Computed values

formula	space group	system	theory	magnetization M [μB per atom]
tetragonal MoSn₂O₆	No. 136	(001) slab, film thickness 14.6 Å	DFT-PBEsol	0.1
monoclinic MnCu₃Fe₂Ge₆	No. 12	-	DFT-r2SCAN	0.5
tetragonal CoNi₅Cu₄	No. 123	(110) slab, film thickness 3.5 Å	DFT-PBEsol	0.5
rhombohedral Fe₂PtNi	No. 166	-	DFT-HSE06	1.8
monoclinic HfMoSn₂Se₈	No. 12	-	DFT-HSE06	0.2
Fe2PtPdNi2	P4/mmm	(101) surface, 7.7 Å film	DFT-PBEsol	1.3
tetragonal Fe₃RhCo₂	No. 123	(110) slab, film thickness 4.0 Å	HISS	2.5
VNi6Ge6	P6/mmm	(10-11) surface, 3.8 Å film	DFT-PBEsol	0.1